Relaxed structures from a DFT study of an O vacancy near the interface of SiO2 on the polar faces of GaN

They can include metastable forms and reference structures, such as a clean host or a free molecule. Learned potentials proposed many of the starting structures, and made any amorphous part.

A reaction's end (Ga79H7N75O72Si33, net moment 1 μB), relaxed in HSE06:
266
Lattice="11.4786 0 0 -0.4415 11.4701 0 0.483 -0.349 25.1699" pbc="T T T"
N 2.316 8.861 0.442
N 8.473 7.219 0.497
N 4.597 11.136 0.613
N 9.39 4.2 0.706
N 6.256 4.896 0.746
N 3.233 5.749 0.721
N 0.13 6.495 0.727
N 5.424 8.028 0.691
N 1.897 0.477 0.849
N 10.719 9.58 0.829
N 10.318 1.206 0.914
N 7.203 1.941 0.905
N 1.018 3.483 0.857
N 7.724 10.37 0.853
N 4.118 2.735 0.972
Ga 4.082 9.364 1.22
Ga 8.022 5.452 1.262
Ga 1.891 7.078 1.271
Ga 10.264 7.751 1.255
Ga 7.211 8.559 1.32
Ga 1.04 10.103 1.315
Ga 6.761 0.129 1.394
Ga 3.723 0.898 1.364
Ga 8.982 2.449 1.443
Ga 2.772 4.01 1.439
Ga 11.131 4.755 1.369
Ga 5.007 6.219 1.373
Ga 0.57 1.716 1.503
Ga 5.886 3.203 1.527
Ga 9.461 10.904 1.494
N 10.256 7.786 3.245
N 4.097 9.328 3.222
N 3.682 0.899 3.34
N 11.152 4.734 3.325
N 8.064 5.507 3.254
N 4.991 6.267 3.314
N 1.904 7.057 3.253
N 7.196 8.545 3.276
N 1.028 10.079 3.28
N 6.755 0.13 3.352
N 0.588 1.686 3.423
N 8.956 2.448 3.394
N 5.873 3.201 3.44
N 2.771 3.988 3.372
N 9.423 10.855 3.418
Ga 3.221 5.781 3.95
Ga 0.125 6.533 3.906
Ga 8.512 7.271 3.936
Ga 5.42 8.06 3.921
Ga 2.353 8.826 3.932
Ga 10.748 9.55 3.947
Ga 1.914 0.384 3.969
Ga 10.293 1.178 4.026
Ga 7.195 1.909 4.011
Ga 4.088 2.689 4.004
Ga 1.004 3.482 3.999
Ga 9.379 4.251 3.963
Ga 6.321 5.008 3.978
Ga 7.641 10.323 3.97
Ga 4.547 11.087 3.965
N 1.897 0.381 5.923
N 7.178 1.916 5.946
N 1 3.463 5.93
N 9.374 4.247 5.914
N 6.308 5.005 5.926
N 3.231 5.767 5.896
N 0.131 6.525 5.88
N 8.509 7.28 5.899
N 5.428 8.054 5.896
N 2.353 8.831 5.895
N 10.752 9.559 5.902
N 7.64 10.324 5.926
N 4.548 11.09 5.929
N 10.291 1.164 5.973
N 4.08 2.694 5.954
Ga 8.943 2.453 6.536
Ga 11.151 4.733 6.528
Ga 1.91 7.042 6.508
Ga 10.274 7.793 6.538
Ga 9.419 10.819 6.547
Ga 6.759 0.128 6.567
Ga 3.653 0.893 6.558
Ga 0.599 1.672 6.569
Ga 5.862 3.217 6.551
Ga 2.754 3.997 6.554
Ga 8.057 5.511 6.588
Ga 4.987 6.274 6.568
Ga 7.191 8.548 6.568
Ga 4.113 9.31 6.577
Ga 1.019 10.081 6.579
N 1.931 7.045 8.438
N 6.766 0.13 8.523
N 3.642 0.893 8.511
N 0.612 1.659 8.528
N 8.925 2.446 8.464
N 5.847 3.22 8.497
N 2.721 4.006 8.494
N 11.144 4.71 8.471
N 4.992 6.267 8.531
N 10.265 7.795 8.493
N 7.199 8.552 8.533
N 9.438 10.803 8.499
N 8.037 5.504 8.551
N 4.125 9.307 8.556
N 1.018 10.084 8.559
Ga 10.272 1.165 9.015
Ga 0.16 6.515 8.998
Ga 7.166 1.94 9.124
Ga 4.052 2.721 9.055
Ga 9.375 4.214 9.122
Ga 4.548 11.125 9.124
Ga 1.91 0.383 9.239
Ga 0.979 3.454 9.181
Ga 6.268 4.977 9.227
Ga 3.217 5.768 9.172
Ga 8.513 7.279 9.195
Ga 5.464 8.019 9.204
Ga 2.331 8.792 9.161
Ga 10.752 9.537 9.216
Ga 7.676 10.334 9.167
N 10.237 1.175 10.893
N 3.987 2.749 10.938
N 0.221 6.514 10.863
N 7.125 1.946 11.072
N 9.357 4.197 11.059
N 3.229 5.758 11.095
N 2.369 8.799 11.121
N 7.741 10.361 11.116
N 4.533 11.142 11.105
N 0.898 3.423 11.202
N 6.22 4.943 11.233
N 8.507 7.265 11.173
N 5.486 8.042 11.223
N 1.93 0.387 11.313
N 10.794 9.477 11.26
Ga 4.132 9.332 11.474
Ga 11.102 4.836 11.594
Ga 6.798 0.151 11.696
Ga 3.749 1.041 11.733
Ga 0.438 1.567 11.693
Ga 8.922 2.407 11.655
Ga 5.719 3.111 11.709
Ga 10.347 7.588 11.665
Ga 9.538 10.899 11.679
Ga 2.717 3.99 11.779
Ga 8.018 5.44 11.754
Ga 1.893 6.985 11.782
Ga 4.922 6.251 11.943
Ga 7.269 8.614 11.887
Ga 1.089 10.015 11.987
O 10.614 6.038 13.044
O 10.936 0.311 13.186
O 4.87 2.05 13.197
H 2.724 3.913 13.307
H 1.658 6.89 13.291
O 6.621 -0.17 13.434
O 8.932 1.985 13.417
O 8.174 5.284 13.543
O 7.385 8.947 13.68
O 4.842 6.305 13.77
O 1.398 9.703 13.755
Si 9.805 0.923 14.247
Si 9.588 5.571 14.227
Si 7.046 10.361 14.403
O 8.469 11.129 14.749
Si 4.943 2.408 14.804
O 3.233 8.045 14.816
O 6.059 3.599 14.892
O 10.139 4.253 14.954
Si 2.354 9.391 15.008
Si 3.965 6.631 15.084
O 3.453 10.597 15.054
O 3.502 2.907 15.333
O 2.825 5.471 15.279
O 9.584 6.825 15.252
O 10.571 1.681 15.452
O 5.385 1.166 15.718
O 0.979 3.492 15.656
O 6.065 10.233 15.703
Si 10.893 3.203 15.916
Si 2.485 4.023 15.91
O 7.363 5.808 16.033
Si 4.694 11.056 15.993
Si 6.774 4.282 16.176
Si 8.501 6.919 16.433
O 1.586 9.234 16.426
H 0.469 6.579 16.528
O 4.793 6.743 16.515
O 7.912 3.28 16.714
O 8.168 8.49 16.693
O 10.584 9.587 16.954
O 5.626 4.414 17.314
O 10.366 3.358 17.456
O 2.601 4.152 17.492
Si 9.066 9.562 17.532
O 4.231 10.815 17.517
Si 0.563 9.294 17.677
O 8.229 10.942 17.687
Si 5.277 5.913 17.846
O 9.127 6.441 17.849
Si 8.845 3.199 18.043
O 0.955 10.621 18.576
O 6.614 6.406 18.672
O 8.623 1.806 18.804
Si 2.712 4.927 18.887
O 4.068 5.824 18.906
Si 4.916 -0.135 19.026
Si 8.069 0.303 18.964
O 6.478 0.263 19.091
O 8.38 4.35 19.095
O 1.459 5.947 19.076
Si 8.148 5.956 19.054
O 9.366 9.148 19.074
O 4.069 1.233 19.268
Si 0.958 7.474 19.416
O 2.836 3.703 19.931
Si 1.227 -0.163 20.045
O 4.059 10.117 20.033
O 2.248 8.171 20.125
O 1.669 1.391 20.157
Si 3.124 2.141 20.24
O 8.177 11.098 20.337
O 8.611 6.632 20.436
Si 9.446 10.114 20.382
O 11.214 7.258 20.515
O 10.724 11.093 20.468
Si 2.884 9.426 20.926
O 1.724 10.538 21.105
Si 9.779 7.403 21.256
O 9.472 8.977 21.513
O 3.92 2.216 21.647
O 5.335 0.072 22.349
O 3.241 8.895 22.425
Si 4.808 1.515 22.788
O 9.671 6.779 22.782
O 5.722 8.985 23.427
O 6.028 2.277 23.546
O 4.945 4.524 23.493
O 1.14 7.657 23.524
O 9.797 2.252 23.621
O 8.379 4.44 23.645
O 11.067 4.619 23.551
O 2.347 5.057 23.568
O 6.984 6.586 23.644
O 1.12 1.175 23.738
O 7.792 -0.236 23.817
O 4.28 6.941 23.82
O 8.321 8.645 23.842
Si 2.323 8.697 23.77
Ga 5.602 10.73 23.782
O 9.909 10.666 23.843
O 3.69 1.084 23.948
Ga 0.784 5.909 23.937
Si 8.546 7.059 23.918
O 1.71 10.207 23.874
Ga 6.614 4.026 23.96
Ga 10.856 0.905 24.111
Si 9.805 3.788 24.053
Si 3.793 5.407 24.095
Si 5.75 7.579 24.091
Si 2.327 0.289 24.26
Si 8.446 10.178 24.255
H 1.511 3.079 25.005
H 11.147 9.348 24.984
H 7.661 1.554 25.051
H 4.677 2.397 25.128

A reaction's end (Ga79H7N75O72Si33, net moment 1 μB), relaxed in HSE06:
266
Lattice="11.4786 0 0 -0.4415 11.4701 0 0.483 -0.349 25.1699" pbc="T T T"
N 2.29 8.839 0.432
N 8.427 7.213 0.528
N 4.58 11.106 0.626
N 9.36 4.181 0.705
N 3.202 5.72 0.728
N 0.096 6.472 0.72
N 5.385 8.003 0.707
N 1.876 0.445 0.841
N 6.229 4.874 0.758
N 10.695 9.558 0.823
N 10.296 1.181 0.907
N 7.181 1.919 0.91
N 0.992 3.459 0.852
N 7.703 10.341 0.852
N 4.093 2.714 0.979
Ga 4.05 9.341 1.229
Ga 7.993 5.429 1.272
Ga 1.86 7.055 1.261
Ga 10.236 7.731 1.255
Ga 7.17 8.545 1.346
Ga 1.016 10.076 1.311
Ga 6.746 0.109 1.397
Ga 3.702 0.876 1.359
Ga 8.961 2.427 1.437
Ga 2.743 3.985 1.445
Ga 11.104 4.732 1.362
Ga 4.976 6.191 1.381
Ga 0.549 1.691 1.492
Ga 5.862 3.178 1.534
Ga 9.44 10.882 1.492
N 1.88 7.041 3.245
N 10.231 7.771 3.241
N 4.073 9.312 3.225
N 3.661 0.886 3.334
N 11.128 4.718 3.318
N 8.04 5.492 3.259
N 4.967 6.25 3.318
N 7.169 8.532 3.29
N 1.005 10.064 3.273
N 6.736 0.117 3.352
N 0.567 1.671 3.413
N 8.935 2.434 3.389
N 5.851 3.187 3.445
N 2.748 3.972 3.374
N 9.4 10.84 3.414
Ga 3.197 5.765 3.947
Ga 0.101 6.517 3.897
Ga 8.489 7.256 3.936
Ga 5.393 8.043 3.926
Ga 2.329 8.809 3.926
Ga 10.725 9.535 3.938
Ga 1.894 0.371 3.959
Ga 10.271 1.166 4.016
Ga 7.174 1.898 4.011
Ga 4.066 2.675 4.004
Ga 0.981 3.468 3.993
Ga 9.357 4.237 3.961
Ga 6.297 4.993 3.983
Ga 7.619 10.312 3.973
Ga 4.527 11.075 3.958
N 1.881 0.377 5.91
N 7.158 1.913 5.946
N 0.983 3.459 5.922
N 9.354 4.241 5.911
N 6.288 4.998 5.928
N 3.215 5.755 5.891
N 0.11 6.516 5.868
N 8.49 7.271 5.897
N 5.41 8.042 5.894
N 2.336 8.821 5.885
N 10.731 9.55 5.889
N 7.619 10.318 5.925
N 4.532 11.086 5.918
N 10.27 1.159 5.961
N 4.063 2.69 5.952
Ga 3.639 0.889 6.547
Ga 8.924 2.449 6.531
Ga 11.132 4.726 6.522
Ga 1.89 7.028 6.49
Ga 10.256 7.784 6.527
Ga 9.401 10.814 6.532
Ga 6.74 0.126 6.564
Ga 0.579 1.669 6.551
Ga 5.843 3.214 6.557
Ga 2.736 3.988 6.554
Ga 8.036 5.504 6.589
Ga 4.967 6.265 6.572
Ga 7.173 8.541 6.563
Ga 4.1 9.308 6.559
Ga 0.999 10.075 6.556
N 1.915 7.03 8.414
N 6.753 0.138 8.521
N 3.638 0.899 8.496
N 0.592 1.666 8.502
N 8.907 2.451 8.457
N 5.832 3.229 8.506
N 2.708 4.002 8.496
N 11.127 4.709 8.465
N 4.974 6.267 8.537
N 10.251 7.791 8.481
N 7.187 8.551 8.526
N 4.121 9.314 8.527
N 1.003 10.087 8.526
N 9.424 10.804 8.48
N 8.014 5.504 8.553
Ga 10.256 1.168 8.994
Ga 0.147 6.513 8.987
Ga 7.152 1.949 9.129
Ga 4.041 2.723 9.064
Ga 9.358 4.218 9.118
Ga 2.326 8.785 9.095
Ga 7.663 10.337 9.148
Ga 4.535 11.127 9.116
Ga 1.895 0.396 9.194
Ga 0.963 3.453 9.175
Ga 6.248 4.983 9.25
Ga 3.2 5.765 9.176
Ga 8.499 7.277 9.188
Ga 5.448 8.026 9.194
Ga 10.738 9.537 9.182
N 10.222 1.182 10.867
N 0.21 6.516 10.853
N 3.984 2.754 10.952
N 2.365 8.787 11.022
N 7.114 1.964 11.079
N 9.342 4.21 11.054
N 3.211 5.762 11.105
N 7.738 10.369 11.091
N 4.528 11.147 11.108
N 1.922 0.414 11.221
N 0.888 3.426 11.193
N 8.502 7.268 11.166
N 5.473 8.064 11.205
N 10.787 9.485 11.236
N 6.197 4.964 11.275
Ga 4.1 9.339 11.462
Ga 8.919 2.417 11.642
Ga 11.093 4.836 11.588
Ga 10.34 7.591 11.649
Ga 9.539 10.911 11.642
Ga 6.796 0.16 11.678
Ga 3.728 1.038 11.711
Ga 0.429 1.57 11.685
Ga 5.706 3.119 11.748
Ga 2.702 3.991 11.787
Ga 8.011 5.45 11.773
Ga 1.879 7.012 11.759
Ga 1.109 10.044 11.833
Ga 7.263 8.624 11.857
Ga 4.891 6.297 11.959
O 10.637 6.023 13.047
O 11.064 0.394 13.132
O 4.856 2.09 13.245
H 2.707 3.903 13.319
H 1.661 7.029 13.277
O 6.732 -0.091 13.432
O 9.035 2.04 13.407
O 1.75 9.859 13.504
O 8.197 5.315 13.563
O 7.43 8.968 13.64
O 4.707 6.607 13.763
Si 9.92 0.965 14.204
Si 9.621 5.573 14.245
Si 7.171 10.403 14.347
O 8.626 11.119 14.622
Si 4.958 2.451 14.853
O 6.067 3.661 14.897
Si 2.489 9.623 14.894
O 3.807 10.567 14.878
O 10.142 4.256 14.996
Si 3.879 6.752 15.143
O 2.983 8.104 15.139
O 2.843 5.496 15.26
O 9.664 6.824 15.274
O 3.537 2.956 15.449
O 10.634 1.687 15.455
O 0.993 3.516 15.688
O 6.297 10.324 15.714
O 5.445 1.218 15.771
Si 10.909 3.207 15.949
Si 2.485 4.083 15.954
Si 4.89 11.078 15.967
O 7.423 5.844 16.054
O 1.554 10.136 16.09
Si 6.799 4.327 16.183
O 4.806 6.817 16.517
Si 8.585 6.939 16.458
O 7.896 3.283 16.731
O 8.303 8.522 16.689
O 10.496 10.094 16.68
O 5.638 4.484 17.306
Si 0.525 9.926 17.292
Si 9.126 9.704 17.447
O 10.346 3.309 17.483
O 2.476 4.358 17.523
O 4.39 10.701 17.46
O 8.159 10.966 17.699
Si 5.31 5.987 17.835
H 0.679 8.573 17.847
O 9.175 6.443 17.88
Si 8.817 3.175 18.066
O 0.855 11.03 18.444
O 6.654 6.462 18.659
O 8.55 1.8 18.86
O 4.116 5.881 18.911
O 9.659 9.268 18.928
Si 8.084 0.263 19.034
Si 2.926 4.782 18.993
Si 4.556 11.065 19.03
O 8.366 4.35 19.099
Si 8.167 5.96 19.058
O 6.512 0.094 19.238
O 4.07 0.868 19.351
O 3.427 3.437 19.667
O 1.7 5.423 19.821
Si 1.018 6.901 19.788
O 4.137 9.774 19.944
Si 1.288 -0.076 20.024
O 2.168 7.98 20.169
O 1.764 1.451 20.297
Si 3.314 1.965 20.254
Si 9.613 10.081 20.34
O 8.308 11.025 20.335
O 8.618 6.612 20.454
O 10.837 11.104 20.57
O 11.269 6.865 20.872
Si 2.889 9.251 20.86
O 1.833 10.467 20.893
Si 9.789 7.279 21.348
O 9.62 8.886 21.414
O 4.044 2.163 21.671
O 5.343 -0.002 22.374
O 3.202 8.817 22.4
Si 4.858 1.445 22.836
O 9.601 6.721 22.871
O 5.674 8.934 23.436
O 4.906 4.446 23.522
O 11.041 4.578 23.548
O 1.099 7.636 23.539
O 6.058 2.211 23.61
O 9.779 2.215 23.626
O 8.343 4.384 23.643
O 2.313 5.02 23.574
O 1.114 1.151 23.737
O 6.941 6.547 23.684
O 7.773 -0.261 23.829
O 4.25 6.882 23.819
O 8.281 8.634 23.806
Si 2.293 8.667 23.754
O 1.708 10.19 23.827
O 9.895 10.631 23.84
Ga 5.594 10.671 23.818
Ga 0.748 5.879 23.924
O 3.693 1.046 23.96
Ga 6.591 3.983 23.981
Si 8.482 7.053 23.971
Ga 10.847 0.873 24.099
Si 9.775 3.753 24.051
Si 3.761 5.353 24.104
Si 5.702 7.537 24.112
Si 2.321 0.262 24.253
Si 8.429 10.155 24.256
H 1.49 3.062 25.001
H 11.12 9.326 24.978
H 7.627 1.537 25.056
H 4.651 2.386 25.136
